Simulation summary

Formula	System	Functional	Remark	Result
N vacancy near the interface of SiO2 on Si3N4	1.1 Å from interface 2 in a-Si3N4, coordinated by 3 Si	HSE06	one site in one model; the defect moves or rebonds away from this site; this method missed its lab check	transition level above valence band of amorphous Si3N4 (+1/0) 2.29 eV; transition level below conduction band of amorphous Si3N4 (+1/0) 2.16 eV; transition level above valence band of amorphous SiO2 (+1/0) 4.62 eV; transition level below conduction band of amorphous SiO2 (+1/0) 2.86 eV; transition level above valence band of amorphous Si3N4 (0/-1) 2.68 eV; transition level below conduction band of amorphous Si3N4 (0/-1) 1.77 eV
InGaZnO4 in the amorphous state	Ga atom (bonded to 4 O; 3.57 Å from the defect) at an O vacancy holding one H (charge +1; as H on metal; the missing O was bonded to 3 In and 1 Zn; nearest metals Zn at 1.8 Å, In at 2.1 Å, In at 2.4 Å, In at 2.5 Å and Ga at 3.6 Å)	r2SCAN	not checked against measurements; a learned potential made the glass; without the cell's charged background, about 0.2 eV higher per unit of positive charge; with the core hole its sign may differ	initial-state Ga 1s binding-energy shift (relative to its element's mean in the defect-free film) 0.05 eV; initial-state Ga 1s binding-energy shift (relative to the same atom without the defect) 0.15 eV
reaction AlH(Me-amd)* → Al(Me-amd)* + H* on Ir(111)	Me-amd: N,N'-dimethylacetamidinate	optB88-vdW//rev-vdW-DF2	the same calculation in rev-vdW-DF2 missed its lab check; a bond is so stretched that an adsorbate may be little more than its pieces	activation barrier from the adsorbed reactant 0.22 eV
[Zr(NO3)(OH)(H2O)5]²⁺ dissolved in water	dodecahedral, singlet, ligand bound by 2 O; ligand, in any protonation state: nitrate	ωB97M-V/SMD//B3LYP-D4 with no outer waters	-	HOMO energy -11.566 eV; LUMO energy (may be a diffuse state) 0.071 eV; continuum solvation energy -1019.5 kJ/mol; dipole moment (about the center of mass) 20.83 D